Computed values

We ran r2SCAN meta-GGA on Ca2MgZnBi4 in C2 and found that its lattice constant a is 6.362 Å, its lattice constant b is 6.362 Å and its lattice constant c is 11.82 Å.
When a Se-for-Cl substitution (3-fold site) in K4W2OCl10 in Fmmm (1/20 substitution) is calculated with DFT (PBEsol) (remark: doubtful: it relaxed to a cell whose proportions differ from the given one's by over 8%), the density of states within about 0.4 eV of the Fermi level is 0.546 states/eV per atom.
We ran HSE06 hybrid DFT on PdZnIn4 in P4/mmm and found that its density of states within about 0.2 eV of the Fermi level is 0.310 states/eV per atom.
When a Pd-for-Rh substitution (next to 8 In and 6 Rh) in Rh5AuIn4 in P4/mmm (1/20 substitution) is calculated with r2SCAN meta-GGA, the density of states within about 0.4 eV of the Fermi level is 0.503 states/eV per atom.
We ran DFT (PBEsol) on the (001) surface of GdBiO4 in P21/c (3.9 Å film) and found that its largest spin moment on one atom is 6.819 μB.
We ran AM05 on a Pb-for-Sn substitution in kesterite Ag2ZnSnS4 (1/4 substitution) (remark: doubtful: it includes the strain energy of another functional's geometry) and found that its substitution energy is 1.01 eV.
When the (010) surface of La5PAs4 in Immm (12.2 Å film) is calculated with HSE06 hybrid DFT (remark: doubtful: this k-mesh is coarse for a metal), the ionization potential is 3.89 eV.
When a Sc-for-Y substitution in YRuAl11 in C2/m (1/4 substitution) is calculated with HSE06 hybrid DFT, the substitution energy is 0.83 eV.
We ran rVV10 on a Bi-for-Se substitution (site 3 of 4) in InGa7Se4S4 in Pm (1/8 substitution) and found that its substitution energy is 2.04 eV.
We ran DFT (PBEsol) on a neutral O interstitial in BaSr3Pd in Pm-3m (35-atom cell) and found that its density of states within about 0.4 eV of the Fermi level is 0.829 states/eV per atom.
We ran PBEsol+D3(BJ) on a Ge-for-Sb substitution in La3SbO3 in C2/m (25% Ge substitution) (remark: doubtful) and found that its net spin moment of the cell is 0.000 μB and its largest spin moment on one atom is 0.000 μB.
When a sheet of NbMo2Se6 is calculated with r²SCAN+D3(BJ), the electron affinity is 5.38 eV.